formula  space group  system  theory  result
Ga3AlSb4  Amm2  Pb substituting for Ga (site 2 of 2), 8.33% Pb  r²SCAN  lattice constant a 4.390 Å; lattice constant b 8.764 Å; lattice constant c 12.39 Å; mean distance from the doped site to its 4 nearest neighbours 2.934 Å; change in volume per atom 2.658 %
ZrCu7Al5  Cm, monoclinic  -  r²SCAN  lattice constant a 9.824 Å; lattice constant b 8.465 Å; lattice constant c 4.879 Å
ordered Ge0.875Si0.125  Pm, monoclinic  phosphorus-on-germanium substitution (site 7 of 7), site fraction 1/28  r²SCAN  lattice constant a 6.546 Å; lattice constant b 3.981 Å; lattice constant c 6.863 Å; mean distance from the doped site to its 4 nearest neighbours 2.402 Å; change in volume per atom -0.226 %
Tl2ZrBr6  R-3  -  r²SCAN+rVV10  lattice constant a 7.469 Å; lattice constant c 17.73 Å
CoTeBr  C2/m, monoclinic  -  r²SCAN+rVV10  lattice constant a 13.38 Å; lattice constant b 3.591 Å; lattice constant c 6.446 Å; density 6.361 g/cm³; mean distance to the nearest neighbour 2.497 Å; β of the conventional cell 116.1 °
Sn5SiGe6  P1  Pb substituting for Sn (next to 3 Ge and 1 Sn), 1 in 10  r²SCAN  lattice constant a 4.275 Å; lattice constant b 7.432 Å; lattice constant c 11.36 Å; mean distance from the doped site to its 4 nearest neighbours 2.718 Å; change in volume per atom 0.809 %
Ca2GaAl  Cmcm  Si substituting for Al, 1 in 8  r²SCAN  lattice constant a 9.234 Å; lattice constant b 7.617 Å; lattice constant c 5.546 Å; mean distance from the doped site to its 4 nearest neighbours 2.744 Å; change in volume per atom -0.807 %
Ti2Rh  I4/mmm  In substituting for Rh, 11.1% In  r²SCAN  lattice constant a 3.072 Å; lattice constant c 9.887 Å; mean distance from the doped site to its 8 nearest neighbours 2.759 Å; change in volume per atom 2.275 %